Simulation summary

Task: estimate the DFT-r2SCAN result for SbSeS in C2/m (remark: doubtful: it includes the strain energy of another functional's geometry).
Answer: formation enthalpy -0.21 eV/atom

Q: What does DFT-PBE give for PrCo3Ga2 in P6/mmm?
A: The formation enthalpy is -0.31 eV/atom.